DFT results

Task: estimate the rev-vdW-DF2 result for LuNi$_3$Si$_2$ (P6/mmm, hexagonal) ((0001) biaxial strain, ε = +1%).
Answer: density of states within about 0.2 eV of the Fermi energy 0.653 states/eV per atom

Task: estimate the PBEsol result for ZrScC$_4$ (P6/mmm, hexagonal).
Answer: bulk modulus B$_0$ 266 GPa

Task: estimate the LDA result for VSi (P2$_1$3, cubic).
Answer: V/N 12.7 Å^3/atom

Q: What does r2SCAN give for FeIr$_4$Zn$_2$Sn (P4/mmm, tetragonal)?
A: The E$_f$ is -0.21 eV/atom.

Q: What does LDA give for Mn$_2$Se$_3$ (P2$_1$/m, monoclinic)?
A: The density of states within about 0.2 eV of the Fermi energy is 0.807 states/eV per atom, the spin polarization P close to the Fermi level is -9.27 % and the largest atomic spin magnetic moment is 3.659 μ_B.

Task: estimate the WC result for HgCd$_3$Se$_2$Te$_2$ (P3m1, trigonal).
Answer: V/N 31.1 Å^3/atom

Task: estimate the HSE06 result for B$_5$P$_2$AsSb$_2$ (R3m, rhombohedral).
Answer: calculated band gap E$_g$ 0.99 eV

Task: estimate the PBEsol result for TaNbV$_2$O$_6$ (R3, rhombohedral) (spin-paired calculation).
Answer: V/N 10.4 Å^3/atom

Q: What does SOGGA11-X give for Cs$_2$CaCd$_2$Te$_4$ (C2/m, monoclinic)?
A: The calculated lowest direct bandgap is 3.735 eV.

Q: What does r2SCAN+rVV10 give for Fe$_2$WCSn (P4/mmm, tetragonal) ((001) biaxial strain, ε = +1%)?
A: The total magnetic moment per atom is 0.80 μB per atom.

Q: What does HSE06 give for HfPd$_2$Al (P6$_3$/mmc, hexagonal) (remark: doubtful: it includes the strain energy of another functional's geometry)?
A: The E$_f$ is -0.98 eV/atom.

Task: estimate the PBEsol result for KAuCdS$_2$ (P2/c, monoclinic) (uniaxial [100] strain of +0.5%).
Answer: hole conductivity effective mass (directional harmonic mean) 0.891 m_0, E$_{strained}$ − E$_{unstrained}$ 0.023 meV per atom and σ (uniaxial, tension positive) 0.115 GPa

Task: estimate the MACE-MPA-0 (machine-learned potential) result for CuGaTi$_2$O$_6$ (R3, rhombohedral).
Answer: V/N 10.6 Å^3/atom

Task: estimate the PBEsol result for CrMnAl (I4mm) (remark: without LO-TO splitting).
Answer: maximum zone-center phonon frequency (no LO-TO splitting) 429 cm^-1

Task: estimate the LDA result for BaSrCu$_2$S$_2$F$_2$ (P4mm, tetragonal).
Answer: modulus of rigidity (Hill average) 41.92 GPa, Hill-averaged Young's modulus 108.7 GPa, C11 157.4 GPa, C12 46.76 GPa and C13 69.03 GPa

Task: estimate the HSE06 result for SrCd6ZnAg3 (Amm2) (at 6 GPa).
Answer: density of states within about 0.4 eV of the Fermi energy 0.337 states/eV per atom

Task: estimate the r2SCAN result for Pb$_4$SbBr$_5$ (C2/m, monoclinic).
Answer: calculated band gap E$_g$ 1.23 eV

Q: What does r2SCAN give for Pt$_5$PdZn$_4$ (P4/mmm, tetragonal)?
A: The a-axis length is 2.829 Å, the c-axis lattice parameter is 18.01 Å, the density is 15.47 g/cm3 and the average nearest-neighbor distance is 2.667 Å.

Q: What does HSE06 give for Li$_3$PdGa$_2$Al$_3$ (P$\bar{6}$2m, hexagonal)?
A: The C44 is 21.72 GPa, the Hill-averaged Poisson ratio is 0.281, the isotropic aggregate V$_P$ is 5.329 km/s, the polycrystalline shear wave velocity is 2.943 km/s and the θ$_D$^el is 392.3 K.

Task: estimate the HSE06 result for Cs$_2$KRbSe$_6$ (Cm, monoclinic) (in the unit cell of Cs$_2$KRbTe$_6$).
Answer: calculated band gap E$_g$ 1.90 eV

Q: What does rev-vdW-DF2 give for AuGaCl$_4$ (P$\bar{1}$, triclinic) (in the unit cell of HgGaCl$_4$)?
A: The calculated lowest direct bandgap is 2.184 eV.

Task: estimate the TASK result for MgAgInTe3 (Cm).
Answer: calculated lowest direct bandgap 1.379 eV

Task: estimate the PBEsol result for AlB$_4$P$_4$Sb (Imm2, orthorhombic).
Answer: density of states within about 0.2 eV of the Fermi energy 0.059 states/eV per atom

Task: estimate the PBEsol result for YBO$_2$Se (Cmc2$_1$, orthorhombic).
Answer: lowest ω$_{opt}$(Γ) (< 0 if imaginary) 76.10 cm^-1